Simulation summary

InSbSe₂Te (R3m), +2% (0001) biaxial strain, out-of-plane dimension fixed by MACE-MPA-0+D3(BJ) (machine-learned potential) => strain energy Es 6.572 meV/atom, half-trace of the in-plane stress tensor (compression negative) 1.834 GPa
Cd₄BeSe₂Te₃ (Imm2) by GGA-PBEsol => computed smallest valence-to-conduction band gap at the same k-point 0.656 eV
Mg₂GeSiN₄ (Pc), [100] axis strained uniaxially by +1.2% by GGA-PBEsol => directionally averaged hole effective mass (harmonic mean) 1.661 m_e, strain energy Es 1.262 meV/atom, σ (uniaxial, tension positive) 3.112 GPa
Pb₃Sn₂O₇ (I4/mmm), at 10 gigapascals by GGA-PBEsol => (V − V0)/V0 -5.987 %
GeSi₅ (P3m1), +2.25% (0001) biaxial strain, out-of-plane dimension fixed by optB88-vdW (remark: without LO-TO splitting) => highest Γ-point phonon frequency 479 cm-1
CoAgZn₂ (P4/mmm), +1% (001) biaxial strain by PW91 (remark: doubtful) => DOS near EF (about ±0.2 eV) 0.481 states/eV per atom
Co₂Ni₃Si₁₀ (Immm), [010] axis strained uniaxially by +2.4% by MACE-MPA-0 (machine-learned potential) => strain energy Es 2.590 meV/atom, σ (uniaxial, tension positive) 2.646 GPa
ScInO₃ (P6₃/mmc) by r²SCAN (remark: without LO-TO splitting) => highest Γ-point phonon frequency 652 cm-1
rock-salt HfN by GGA-PBE (remark: without LO-TO splitting) => highest Γ-point phonon frequency 480 cm-1
ErS (Fm3̄m) by WC (remark: not the ground state) => magnetization M 1.11 μB per atom
LiLaVO4 (P4/nmm), spins ferromagnetic by HSE => maximum local spin moment 0.742 μB
Sc₂SeTe₂, 2D sheet by GGA-PBEsol => heat of formation -1.43 eV atom⁻¹
cubic AlSb, [110] axis strained uniaxially by -0.8% by GGA-PBE => computed electronic band gap 1.18 eV; vs observed: unstrained AlSb (zincblende, F-43m): band gap 1.6 eV (0 K)
Pb₅SnSe₆ (P2/m), +1.6% (010) biaxial strain by HSE => computed smallest valence-to-conduction band gap at the same k-point 0.539 eV
TiSSe (P63mc) by PBE+D3(BJ) => mean atomic volume 19.7 Å³/atom
MoReTe₄, 2D sheet by GGA-PBE => DOS near EF (about ±0.2 eV) 0.369 states/eV per atom